First-principles data

r²SCAN+rVV10 run on Ag₃Zn₃Sn₂S₆ (I4̄3m, #217) finished: computed E_gap = 1.61 eV
HSE06 run on FrMoO₃F (P4bm, #100) finished: computed E_gap = 3.03 eV
r2SCAN run on Sr2Lu2O5 (Pbam) finished: computed E_gap = 3.55 eV
r²SCAN+rVV10 run on CuPdCl₄ (P2₁/c, #14) finished: computed E_gap = 0.23 eV